Computed values

A Si atom (bonded to 4 O at 1.59 to 1.63 Å; 2.9 Å from the defect's centre; 1.6 Å into the amorphous SiO2 from the interface) at an O vacancy (charge +2; 0.7 Å into the amorphous SiO2 from the interface) in a stack of layer of (100)-oriented o-Hf0.5Zr0.5O2 with an amorphous SiO2 underlayer was studied in HSE06 ΔSCF (remark: atoms' shifts narrowly missed their lab check; one small model of the interface; the alloy is an ordered stand-in; atoms move off their sites; the frozen core made Si's shifts 12% too large in test molecules), where its Si 2p binding energy shift with respect to the same atom without the defect equals 0.76 eV.

Ruthenium substituting for silicon in 4H-SiC (P6_3mc, hexagonal) (4H polytype, charge 0, on the Si site with 4 C at 1.89 to 1.90 Å, atom: Si with 4 C at 1.88 to 1.89 Å, 3.1 Å from the defect) was studied in HSE06 ΔSCF on r2SCAN geometries (remark: such values missed their lab check; the frozen core may make Si's shifts 10 to 20% too large), where its Si 2p core-level shift relative to the same site in the perfect crystal equals -0.11 eV and its Si 2p core-level shift with respect to the site-averaged pristine bulk value equals -0.10 eV.

A vacant silicon site in alpha-quartz SiO2 (P3_221, trigonal) (charge -4, atom: Si with 4 O at 1.54 to 1.67 Å, 3.0 Å from the defect) was studied in HSE06 ΔSCF on r2SCAN geometries (remark: such values missed their lab check; an unsure alignment; the frozen core may make Si's shifts 10 to 20% too large), where its binding-energy shift of the Si 2p photoemission peak from its position in the defect-free material equals -4.31 eV.

A Si atom (bonded to 3 O at 1.63 to 1.65 Å and 1 Si at 2.41 Å; 1.4 Å from the defect's centre; 1.4 Å into the amorphous SiO2 from the SiO2/HfO2 interface nearest the channel's upper face) at an O vacancy (charge 0; 2.7 Å into the amorphous SiO2 from the SiO2/HfO2 interface nearest the channel's upper face) in a stack of HfO2/SiO2 on Si(001) was studied in r2SCAN ΔSCF on HSE06 geometries (remark: atoms' shifts narrowly missed their lab check; one small model of the interface; the frozen core made Si's shifts 12% too large in test molecules; includes this model's interface dipole), where its ΔE_B(Si 2p) referenced to the mean E_B inside the Si without the defect equals 2.87 eV.

A substitutional germanium atom complexed with interstitial nitrogen in Si-I (charge -1, atom: Si with 1 N at 1.64 Å, 2 Si at 2.31 to 2.32 Å and 1 Ge at 2.38 Å, 1.6 Å from the defect) was studied in r2SCAN ΔSCF (remark: such values missed their lab check; one k-point can split like atoms by about 0.3 eV; the frozen core may make Si's shifts 10 to 20% too large), where its binding-energy shift of the Si 2p photoemission peak from its position in the defect-free material equals -0.62 eV, its initial-state contribution to the Si 2p core-level shift relative to the perfect crystal equals -0.82 eV and its core-hole screening component of the silicon 2p XPS chemical shift vs. the defect-free crystal equals 0.20 eV.

Within PBEsol ΔSCF on HSE06 geometries, a Si atom (bonded to 4 N at 1.74 to 1.80 Å; 6.8 Å into the amorphous Si3N4 from the interface) in a stack of SiO2 on Si3N4 (remark: atoms' shifts narrowly missed their lab check; one small model of the interface; the frozen core made Si's shifts 12% too large in test molecules) is found to have a Si 2p BE shift (reference: mean peak position inside the amorphous Si3N4 film) of 0.28 eV, an initial-state Si 2p core-level shift with respect to the average line position inside the a-Si3N4 of 0.36 eV and a final-state contribution to the Si 2p core-level shift relative to the mean line inside the amorphous Si3N4 of -0.08 eV.

A Si atom (bonded to 5 O at 1.65 to 1.81 Å; 1.8 Å from the defect's centre; 3.6 Å into the amorphous SiO2 from the interface) at an O dangling bond (backed by one Si) (charge -1; 4.0 Å into the amorphous SiO2 from the interface) in a stack of SiO2 on (001)-oriented Si was studied in PBEsol ΔSCF on HSE06 geometries (remark: atoms' shifts narrowly missed their lab check; one small model of the interface; the frozen core made Si's shifts 12% too large in test molecules; includes this model's interface dipole), where its ΔE_B(Si 2p) referenced to the mean E_B inside the Si without the defect equals 2.78 eV, its initial-state component of the Si 2p binding-energy shift, referenced to the average peak position inside the pristine silicon equals 0.71 eV and its final-state contribution to the Si 2p core-level shift relative to the mean line inside defect-free Si equals 2.07 eV.

Within r2SCAN ΔSCF on HSE06 geometries, a Si atom (bonded to 1 N at 1.87 Å and 3 Si at 2.35 to 2.43 Å; 1.9 Å from the defect's centre; 2.3 Å into the Si from the interface) at an N dangling bond (backed by two Si) (charge +1; 0.7 Å into the Si from the interface) in a stack of Si3N4 on Si(001) (remark: atoms' shifts narrowly missed their lab check; one small model of the interface; the frozen core made Si's shifts 12% too large in test molecules) is found to have a Si 2p binding energy shift with respect to the same atom without the defect of 1.49 eV.

Within r2SCAN ΔSCF on HSE06 geometries, a Si atom (bonded to 4 C at 1.86 to 1.95 Å; 1.5 Å into the 4H-SiC from the interface at the C face (000-1) of 4H-SiC) in a stack of Al2O3/4H-SiC(0001) interface (remark: atoms' shifts narrowly missed their lab check; one small model of the interface; the frozen core made Si's shifts 12% too large in test molecules) is found to have a core-level shift (CLS) of Si 2p from its mean binding energy at interior sites of the 4H-SiC of -0.12 eV.

N on Ge's site next to Si on Ge's site in diamond-cubic Ge (Fd-3m) (at the measured lattice, charge -1, atom: Si with 1 N at 1.77 Å and 3 Ge at 2.40 to 2.50 Å, part of the defect) was studied in HSE06 ΔSCF on r2SCAN geometries (remark: such values missed their lab check; one k-point can split like atoms by about 0.3 eV; the frozen core may make Si's shifts 10 to 20% too large), where its Si 2p BE shift referenced to the silicon-on-germanium defect with charge 0 equals 0.49 eV.

A Si atom (bonded to 1 O at 1.67 Å, 2 Si at 2.39 to 2.45 Å and 1 Hf at 2.93 Å; 1.4 Å from the defect's centre; 0.2 Å into the Si from the interface) at an O vacancy (charge 0; 0.9 Å into the amorphous HfO2 from the interface) in a stack of HfO2 on (001)-oriented Si was studied in HSE06 ΔSCF (remark: atoms' shifts narrowly missed their lab check; one small model of the interface; the frozen core made Si's shifts 12% too large in test molecules), where its ΔE_B(Si 2p) referenced to the mean E_B inside the Si without the defect equals 0.18 eV.

A Si atom (bonded to 1 H at 1.48 Å and 3 C at 1.84 to 1.88 Å; bonded to the added H; 0.9 Å into the 4H-SiC from the interface at the Si face (0001) of 4H-SiC) at interstitial H (charge +1; 0.6 Å into the amorphous SiO2 from the interface at the Si face (0001) of 4H-SiC) in a stack of SiO2/4H-SiC stack with (0001) and (000-1) interfaces was studied in HSE06 ΔSCF (remark: atoms' shifts narrowly missed their lab check; one small model of the interface; the frozen core made Si's shifts 12% too large in test molecules), where its Si 2p binding energy shift with respect to the same atom without the defect equals 0.46 eV.

Within r2SCAN ΔSCF on HSE06 geometries, a Si atom (bonded to 4 O at 1.58 to 1.65 Å; 0.8 Å into the amorphous SiO2 from the interface) in a stack of a-HfO2-coated a-SiO2 (model structure 2) (remark: atoms' shifts narrowly missed their lab check; one small model of the interface; the frozen core made Si's shifts 12% too large in test molecules) is found to have a Si 2p BE shift (reference: mean peak position inside the amorphous SiO2 film) of -0.75 eV.

Within r2SCAN ΔSCF, nitrogen substituting for oxygen complexed with silicon substituting for zirconium in m-ZrO2 (charge -1, on the O site with 4 Zr at 2.15 to 2.27 Å, atom: Si with 3 O at 1.66 to 1.69 Å and 1 N at 1.75 Å, part of the defect) (remark: such values missed their lab check; the frozen core may make Si's shifts 10 to 20% too large) is found to have a Si 2p BE shift referenced to the silicon-on-zirconium defect with charge 0 of -0.89 eV, an initial-state component of the Si 2p XPS chemical shift, referenced to silicon substituting for zirconium in the 0 charge state of -0.71 eV and a final-state relaxation contribution to the Si 2p BE shift (reference: Si on the Zr sublattice at charge 0) of -0.18 eV.

Within HSE06 ΔSCF on r2SCAN geometries, oxygen substituting for arsenic complexed with silicon substituting for arsenic in cubic GaAs (charge 0, atom: Si with 4 Ga at 2.34 to 2.40 Å, part of the defect) (remark: such values missed their lab check; one k-point can split like atoms by about 0.3 eV; the frozen core may make Si's shifts 10 to 20% too large) is found to have a Si 2p BE shift referenced to the silicon-on-gallium defect with charge +1 of -2.65 eV.

Within PBEsol ΔSCF on r2SCAN geometries, a Si atom (bonded to 4 O at 1.61 to 1.63 Å; 3.5 Å into the amorphous SiO2 from the electrode's outer plane) in a stack of a-HfO2 and a-SiO2 between two TiN(001) electrodes (+1.7 O/nm²) (remark: atoms' shifts narrowly missed their lab check; one small model of the interface; the shift's zero is unsure by a few tenths of an eV; the frozen core made Si's shifts 12% too large in test molecules) is found to have a ΔE_B(Si 2p) relative to the a-SiO2 average taken 3–5.5 Å from the metal electrode of -0.48 eV, an initial-state component of the Si 2p BE shift (vs. mean BE 3–5.5 Å from the metal in a-SiO2) of -0.37 eV and a screening contribution to the Si 2p binding energy shift relative to the average at 3–5.5 Å from the metal in amorphous SiO2 of -0.11 eV.

Within r2SCAN ΔSCF on HSE06 geometries, a Si atom (bonded to 3 N at 1.68 to 1.73 Å and 1 Si at 2.30 Å; 2.0 Å from the defect's centre; 5.1 Å into the amorphous Si3N4 from the interface at the N face (000-1) of GaN) at an N vacancy (charge 0; spin moment 1 μB; 5.1 Å into the amorphous Si3N4 from the interface at the Ga face (0001) of GaN) in a stack of GaN/Si3N4 heterostructure formed on the polar surfaces of GaN (remark: atoms' shifts narrowly missed their lab check; one small model of the interface; the mean of any spin-split line; includes a wider rearrangement of the stack; atoms move off their sites; the frozen core made Si's shifts 12% too large in test molecules) is found to have a Si 2p XPS peak shift toward higher binding energy from the average position inside the amorphous Si3N4 before the defect is introduced of -0.87 eV.

Within HSE06 ΔSCF on r2SCAN geometries, carbon substituting for nitrogen complexed with a vacant nitrogen site in beta-Si3N4 (P6_3/m, hexagonal) (charge 0, on the N site with 3 Si at 1.73 Å and the N site with 3 Si at 1.73 to 1.74 Å, atom: Si with 1 C at 1.68 Å and 2 N at 1.70 Å, 1.7 Å from the defect) (remark: such values missed their lab check; the frozen core may make Si's shifts 10 to 20% too large) is found to have a binding-energy shift of the Si 2p photoemission peak from its position in the defect-free material of -0.50 eV.

A Si atom (bonded to 4 O at 1.60 to 1.67 Å; 4.3 Å from the defect's centre; 1.1 Å into the amorphous SiO2 from the interface) at an O vacancy with added N (charge +3; spin moment 2 μB; 0.2 Å into the amorphous InGaZnO4 from the interface) in a stack of a-SiO2/a-InGaZnO4 stack was studied in HSE06 ΔSCF (remark: atoms' shifts narrowly missed their lab check; one small model of the interface; the mean of any spin-split line; includes a wider rearrangement of the stack; atoms move off their sites; the frozen core made Si's shifts 12% too large in test molecules), where its Si 2p binding energy shift with respect to the same atom without the defect equals 1.49 eV.

Fluorine substituting for oxygen complexed with silicon substituting for indium in cubic In2O3 (charge +2, on the In site with 6 O at 2.13 to 2.23 Å, atom: Si with 4 O at 1.67 to 1.70 Å, part of the defect) was studied in HSE06 ΔSCF on r2SCAN geometries (remark: such values missed their lab check; the frozen core may make Si's shifts 10 to 20% too large), where its Si 2p BE shift referenced to the silicon-on-indium defect with charge +1 equals -0.10 eV.

A Si atom (bonded to 2 O at 1.61 to 1.62 Å, 1 Si at 2.31 Å and 1 Ge at 2.38 Å; bonded to the added O; 0.9 Å into the Si0.75Ge0.25 from the interface) at interstitial O (charge 0; 0.3 Å into the Si0.75Ge0.25 from the interface) in a stack of SiO2 on Si0.75Ge0.25(110) biaxially strained to the Si lattice constant was studied in r2SCAN ΔSCF on HSE06 geometries (remark: atoms' shifts narrowly missed their lab check; one small model of the interface; the frozen core made Si's shifts 12% too large in test molecules), where its Si 2p XPS chemical shift relative to the average binding energy inside defect-free Si0.75Ge0.25 equals 1.47 eV.

A Si atom (bonded to 2 O at 1.61 to 1.62 Å, 1 N at 1.83 Å and 1 Si at 2.33 Å; 2.3 Å from the defect's centre; 0.9 Å into the amorphous Si4O5N2 from the interface) at interstitial H (charge +1; 1.7 Å into the amorphous Si4O5N2 from the interface) in a stack of Si4O5N2 on (001)-oriented Si was studied in HSE06 ΔSCF (remark: atoms' shifts narrowly missed their lab check; one small model of the interface; the frozen core made Si's shifts 12% too large in test molecules; includes this model's interface dipole), where its ΔE_B(Si 2p) referenced to the mean E_B inside the Si without the defect equals 3.12 eV.

Within r2SCAN ΔSCF, a Si atom (bonded to 3 O at 1.62 to 1.69 Å and 1 N at 1.74 Å; 2.3 Å into the amorphous SiO2 from the electrode's outer plane) in a stack of TiN(001)/a-SiO2/TiN(001) stack with 1.7 extra O atoms per nm² (remark: atoms' shifts narrowly missed their lab check; one small model of the interface; the shift's zero is unsure by a few tenths of an eV; the frozen core made Si's shifts 12% too large in test molecules) is found to have a ΔE_B(Si 2p) relative to the a-SiO2 average taken 3–5.5 Å from the metal electrode of -0.76 eV.

Within HSE06 ΔSCF, a Si atom (bonded to 2 Si at 2.36 to 2.37 Å and 2 Ge at 2.40 Å; 7.4 Å into the Si0.5Ge0.5 from the Si0.5Ge0.5/SiO2 interface at the channel's lower face) in a stack of Si0.5Ge0.5(001) channel strained to Si with HfO2/SiO2 as gate dielectric (remark: atoms' shifts narrowly missed their lab check; one small model of the interface; the alloy is an ordered stand-in; the frozen core made Si's shifts 12% too large in test molecules) is found to have a Si 2p XPS peak shift toward higher binding energy from the average position inside the Si0.5Ge0.5 of 0.07 eV.